First-principles data

AlGa₂AsSb₂ (space group Imm2), (100) facet, d_slab = 8.6 Å by r2SCAN meta-GGA → E_vac − E_VBM 4.88 eV
ThCr2Si2-type Rh₂BaAs₂, Si(As) center, substituted fraction x = 1/10 by DFT (PBEsol) → substitution energy -0.12 eV
LaOBiTe₂ (space group P4/nmm), (110) facet, d_slab = 6.4 Å by DFT (PBEsol) → work function 3.52 eV
Al₂RhRu (space group P4/mmm) by r2SCAN meta-GGA → D(E) averaged from about 0.2 eV below to about 0.2 eV above E_F 0.362 states/eV per atom, average Fermi velocity 6.128 10⁵ m/s
GeSiO₄ (space group P4̄2₁m), Al(Ge) center, substituted fraction x = 1/4 by rSCAN → calculated max. energy gap near E_F 4.422 eV, calculated E_LUMO − E_HOMO 0.000 eV
Nb₂AsP (space group Imm2), S(As) center, substituted fraction x = 1/9 by optB88-vdW → D(E) averaged from about 0.4 eV below to about 0.4 eV above E_F 0.298 states/eV per atom
SrCuZnGe2 (space group I-4m2) by PET-OMat-S (machine-learned potential) → wavenumber of the lowest-lying optical phonon at the Brillouin zone centre (negative if imaginary) 38.40 cm⁻¹
MgZnO2 (space group Pmc21), (010) surface, 16.8 Å film by HSE06@PBE → E_vac − E_VBM 6.64 eV
TiPdSi2 (space group P21/m), (010) surface, 7.0 Å film by PET-MAD-S 1.6 (machine-learned potential) → surface energy σ 1.29 J m-2
rhombohedral BiAlO3 (space group R3c) by HSE06@PBE → calculated energy band gap 4.23 eV
SiGe (space group Imm2), Vac(Ge)⁰ center, -1% biaxial strain in the (001) plane (tetragonal {100}), 32-atom supercell, Si-rich conditions by DFT (PBEsol) → ΔE_f 3.01 eV
MoWSi₄ (space group C2/m), (100) facet, d_slab = 7.8 Å by optB88-vdW → D(E) averaged from about 0.2 eV below to about 0.2 eV above E_F 0.471 states/eV per atom
InScN₂ (space group R3̄m), Vac(N)⁰ center (next to 3 In and 3 Sc), 32-atom simulation cell, with respect to the elemental phases by DFT (PBEsol) (remark: doubtful: it includes the strain energy of another functional's geometry) → ΔE_f 2.38 eV
β-TiCl3 (space group P63/mcm) by rev-vdW-DF2 → lattice parameter a 6.186 Å, cell parameter along the c axis 5.637 Å; vs expt.: a = 6.27, c = 5.82 Å (β, X-ray diffraction)
Ge₁₁Si (space group P3m1) by DFT (PBE) → lattice parameter a 4.040 Å, cell parameter along the c axis 19.98 Å
Sn₄PbSe₅ (space group I4/mmm), (110) facet, d_slab = 9.0 Å by PET-MAD-S 1.6 (machine-learned potential) → surface energy σ 0.30 J m-2
SnHfSe₃Te (space group P3m1), Cl(Se) center (site 1 of 3), 8.33% Cl-doped by PBE+D3(BJ) → lattice parameter a 3.827 Å, cell parameter along the c axis 12.44 Å, average bond length at the dopant site (3 nearest neighbors) 2.808 Å, ΔV_atom/V_atom 0.673 %
cuprite (red copper oxide), Vac(Cu)⁰ center, 24-atom supercell, O-rich conditions by DFT-LDA (remark: doubtful: it includes the strain energy of another functional's geometry) → ΔE_f 0.09 eV
W₃TaS₈ (space group Pmm2), Vac(W)⁰ center (site 2 of 3), 24-atom simulation cell, with respect to the elemental phases by DFT (PBE) (remark: doubtful: it includes the strain energy of another functional's geometry) → ΔE_f 6.17 eV
BiSbTe₃ (space group P2/m), two-dimensional structure, 2L by PBE+D3(BJ) → electron affinity (EA) 4.34 eV
YAgCs₂Cl₆ (space group I4/mmm), S(Cl) center, substituted fraction x = 1/18 by PET-OMat-S+D3(BJ) (machine-learned potential) → substitution energy 2.87 eV
ReMo₄ (space group C2/m), (100) facet, d_slab = 6.4 Å by DFT (PBE) → D(E) averaged from about 0.2 eV below to about 0.2 eV above E_F 1.214 states/eV per atom
α-Sr₃P₂O₈, F(O) center (2-fold site), 3.12% F-doped by HSE06@PBE → calculated max. energy gap near E_F 3.053 eV, calculated E_LUMO − E_HOMO 2.751 eV, cell spin magnetic moment 1 μB, largest single-site spin moment (m_max) 0.277 μB
HCdOCl (space group P6₃mc), S(Cl) center, substituted fraction x = 1/8 by r2SCAN meta-GGA → cell spin magnetic moment 0.999 μB, largest single-site spin moment (m_max) 0.453 μB